Task: estimate the PBE0 result for anatase TiO2 (space group I41/amd) (-1% biaxial strain in the (001) plane).
Answer: theoretical band gap 4.56 eV
Experimentally, unstrained TiO2 (anatase, I41/amd) has a band gap of 3.2 eV (bulk).

Task: estimate the HISS result for C10H6As4Se4 (space group Fmmm).
Answer: theoretical band gap 0.84 eV

Q: What does rev-vdW-DF2 give for La2Te2S (space group R-3m, rhombohedral) (ε_biax = -3% in the (0001) plane)?
A: The theoretical band gap is 0.59 eV.

Task: estimate the GW (G0W0@HSE06) result for tetragonal CaTiO3 (space group I4/mcm) (+0.75% uniaxial strain along [110]).
Answer: theoretical band gap 4.34 eV
In the lab, unstrained CaTiO3 (perovskite, Pnma) shows a band gap of 3.5 eV (approximate).

Q: What does HSE06+D3 give for TiSn2S3Se3 (space group R3, rhombohedral) (under uniaxial strain of -1% in the [11-20] direction)?
A: The theoretical band gap is 0.67 eV.

Task: estimate the DFT (LDA) result for CuTi (space group Pm-3m, cubic) (at the lattice parameters of CuZr).
Answer: theoretical band gap 0.00 eV

Task: estimate the HSEsol result for Ru2Si (space group Fm-3m, cubic).
Answer: theoretical band gap 0.00 eV

Q: What does DFT (r2SCAN) give for Al4SnSiTe2 (space group I-4, tetragonal) (+2% (001) biaxial strain, out-of-plane dimension fixed)?
A: The theoretical band gap is 1.28 eV.